{"formula": "a-Al₂O₃ slab with 7.2 surface OH per nm²", "case": "reaction O-[C3H9Si]* + MoO2(acac)2 → O-MoO(acac)2(O[C3H9Si])* (MoO2(acac)2 = bis(acetylacetonato)dioxomolybdenum) at a full inhibitor layer of (dimethylamino)trimethylsilane (bound by SiMe3(NMe2) + H* → SiC3H9* + C2H7N; 2.7 per nm²), less one molecule per cell,, supercell area 1.11 nm², p_gas = 10 Pa", "xc": "transition-state theory on ωB97M-V//r2SCAN+rVV10", "remark": "not checked against measurements; an unconfirmed saddle; crowded by its periodic images; one patch of a glass that a learned potential made; the slab has a lower form; with estimated vibrations", "log10 of the forward rate constant from the adsorbed state (s⁻¹) at 250 °C": -12.0}
{"formula": "bare tungsten(110)", "case": "reaction [C2H5O]* + HfCl4 → Cl* + [C2H5O]HfCl3 at a full inhibitor layer of ethanol (bound by EtOH → C2H5O* + ½ H2; 6.7 per nm²), less one molecule per cell,, supercell area 1.48 nm², p_gas = 10 Pa", "xc": "transition-state theory on optB88-vdW//r2SCAN+rVV10", "remark": "not checked against measurements; from a constrained structure, not a true saddle; the reference layer relaxed to a lower form; the top may be a constrained point on the way into the layer; with estimated vibrations", "log10 of the forward rate constant from the adsorbed state (s⁻¹) at 250 °C": 0.9}
{"formula": "bare copper(111)", "case": "reaction [C6H6N]* + HfCp2Me2 → Me* + [C6H6N]Hf(C5H5)2Me (HfCp2Me2 = bis(cyclopentadienyl)dimethylhafnium) at a full inhibitor layer of aniline (bound by aniline → C6H6N* + ½ H2; 5.4 per nm²), less one molecule per cell,, slab cell with a surface area of 1.48 nm²", "xc": "r2SCAN+rVV10", "remark": "not checked against measurements; a surface atom is drawn up, over an unknown barrier", "reaction energy from the separated reactants to the adsorbed products [eV]": 0.56, "energy of the separated products relative to the separated reactants [eV]": 1.76}
{"formula": "bare ruthenium(0001)", "case": "tris(dimethylamino)silane adsorbed on a full inhibitor layer of butanethiol (bound by BuSH → C4H9S* + ½ H2; 5.7 per nm²), supercell area 1.57 nm², p_gas = 10 Pa", "xc": "transition-state theory on optB88-vdW//r2SCAN+rVV10", "remark": "not checked against measurements; with estimated vibrations", "log10 of the fractional coverage of physisorbed or chemisorbed intact molecules in equilibrium with the gas at 250 °C, not counting reactions": -8.2}
{"formula": "amorphous HfO₂ with 6.7 OH/nm² after O-H* + Ru(dmpd)2 → O-Ru(dmpd)* + Hdmpd", "case": "reaction Ru(dmpd)* + H2 → RuH(dmpd)* + H* (with that H on an atom that held the fragment), supercell area 1.19 nm², p_gas = 10 Pa", "xc": "transition-state theory on r2SCAN+rVV10", "remark": "not checked against measurements; one patch of a glass that a learned potential made; the precursor's own reaction is doubtful; the product can fall back, so it assumes a further step that takes 1 s; the product is barely a minimum", "log10 of the net rate per site in s⁻¹ at 150 °C, ignoring competing reactions": -17.8, "log10 of the net rate per site in s⁻¹ at 250 °C, ignoring competing reactions": -16.4, "log10 of the net rate per site in s⁻¹ at 350 °C, ignoring competing reactions": -15.5, "log10 of the net rate per site in s⁻¹ at 450 °C, ignoring competing reactions": -14.9}
{"formula": "clean TiN(100) surface", "case": "reaction Si2Cl6 → Si(SiCl3)Cl2* + Cl* at a full inhibitor layer of aniline (bound by aniline → C6H6N* + ½ H2; 4.5 per nm²), slab cell with a surface area of 1.78 nm²", "xc": "r2SCAN+rVV10", "remark": "not checked against measurements", "reaction energy from the separated reactants to the adsorbed products [eV]": 0.92}
{"formula": "a-SiO₂ slab with 4.1 surface OH per nm²", "case": "triisobutylaluminium adsorbed on a full inhibitor layer of (dimethylamino)trimethylsilane (bound by SiMe3(NMe2) + H* → SiC3H9* + C2H7N; 2.8 per nm²), slab cell with a surface area of 1.45 nm²", "xc": "rev-vdW-DF2//r2SCAN+rVV10", "remark": "not checked against measurements; one patch of a glass that a learned potential made; the slab has a lower form", "adsorption energy for molecular (undissociated) adsorption, negative if favourable [eV]": -0.66}
{"formula": "Mo(110)-(2×1)-O (0.5 ML, threefold hollow sites)", "case": "reaction HfCp(NMe2)3 → Hf(C5H5)(NMe2)2* + NMe2* (HfCp(NMe2)3 = (cyclopentadienyl)tris(dimethylamido)hafnium), supercell area 1.12 nm², p_gas = 10 Pa", "xc": "transition-state theory on optB88-vdW//r2SCAN+rVV10", "remark": "r2SCAN+rVV10 missed its lab check on sticking probabilities; a higher saddle may lie on the way; crowded by its periodic images; the product can fall back, so it assumes a further step that takes 1 s", "log10 of the net rate per site in s⁻¹ at 150 °C, ignoring competing reactions": 4.1, "log10 of the net rate per site in s⁻¹ at 250 °C, ignoring competing reactions": 4.1}